InNbTeO5(TeO3) (Pca2_1) / r2SCAN meta-GGA / K/G 1.88 / longitudinal wave speed cL 4.65 km/s / shear-wave speed cs 2.60 km/s / mean sound velocity vm 2.89 km/s / Debye temp. 362 K / theoretical minimum κL 0.97 W/m-K
MnCo4Ga5 (P4/mmm) / r2SCAN meta-GGA (remark: metallic, and in good metals electrons carry most of the heat) / K/G 2.03 / longitudinal wave speed cL 5.37 km/s / shear-wave speed cs 2.93 km/s / mean sound velocity vm 3.27 km/s / Debye temp. 424 K / theoretical minimum κL 1.2 W/m-K
ScNiGaN (P4/nmm) / r2SCAN meta-GGA (remark: metallic, and in good metals electrons carry most of the heat) / K/G 2.50 / longitudinal wave speed cL 6.20 km/s / shear-wave speed cs 3.17 km/s / mean sound velocity vm 3.55 km/s / Debye temp. 450 K / theoretical minimum κL 1.3 W/m-K
MgNiCo5O12 (P1) / r2SCAN+U+rVV10 / K/G 1.74 / longitudinal wave speed cL 5.86 km/s / shear-wave speed cs 3.34 km/s / mean sound velocity vm 3.71 km/s / Debye temp. 518 K / theoretical minimum κL 1.5 W/m-K
Y4Rh9Si5 (R-3m) / r2SCAN meta-GGA (remark: metallic, and in good metals electrons carry most of the heat) / K/G 2.03 / longitudinal wave speed cL 6.01 km/s / shear-wave speed cs 3.27 km/s / mean sound velocity vm 3.65 km/s / Debye temp. 429 K / theoretical minimum κL 1.1 W/m-K
SrLaIr (P2_1/m) / r2SCAN meta-GGA (remark: metallic, and in good metals electrons carry most of the heat) / K/G 3.10 / longitudinal wave speed cL 2.81 km/s / shear-wave speed cs 1.33 km/s / mean sound velocity vm 1.50 km/s / Debye temp. 140 K / theoretical minimum κL 0.30 W/m-K
Ti4ZnC3 (P6_3/mmc) / r2SCAN meta-GGA (remark: metallic, and in good metals electrons carry most of the heat) / K/G 1.46 / longitudinal wave speed cL 8.02 km/s / shear-wave speed cs 4.80 km/s / mean sound velocity vm 5.31 km/s / Debye temp. 691 K / theoretical minimum κL 1.9 W/m-K
ScZr2Ni4Ge2Si2 (Immm) / r2SCAN meta-GGA (remark: metallic, and in good metals electrons carry most of the heat) / K/G 1.57 / longitudinal wave speed cL 6.58 km/s / shear-wave speed cs 3.86 km/s / mean sound velocity vm 4.28 km/s / Debye temp. 522 K / theoretical minimum κL 1.3 W/m-K
barium perchlorate (Fddd) / r2SCAN meta-GGA / K/G 2.58 / longitudinal wave speed cL 4.10 km/s / shear-wave speed cs 2.07 km/s / mean sound velocity vm 2.32 km/s / Debye temp. 287 K / theoretical minimum κL 0.79 W/m-K
manganese fluorosilicate (R-3) / r2SCAN+U / K/G 0.93 / longitudinal wave speed cL 4.36 km/s / shear-wave speed cs 2.89 km/s / mean sound velocity vm 3.17 km/s / Debye temp. 412 K / theoretical minimum κL 1.1 W/m-K
ErRhB4 (Pbam) / r2SCAN meta-GGA (remark: metallic, and in good metals electrons carry most of the heat) / K/G 1.42 / longitudinal wave speed cL 7.13 km/s / shear-wave speed cs 4.29 km/s / mean sound velocity vm 4.75 km/s / Debye temp. 656 K / theoretical minimum κL 1.9 W/m-K
Sc5Co2Al4 (Pbam) / r2SCAN meta-GGA (remark: metallic, and in good metals electrons carry most of the heat) / K/G 1.47 / longitudinal wave speed cL 6.69 km/s / shear-wave speed cs 3.99 km/s / mean sound velocity vm 4.42 km/s / Debye temp. 505 K / theoretical minimum κL 1.2 W/m-K